First-principles data

Compound	Symmetry	Functional	Electronic DOS at the Fermi energy [per eV per atom]
double perovskite Sr2FeIrO6	P2_1/c	r2SCAN+U	0.23
NiPSe4	C2/m	r2SCAN+rVV10	0.46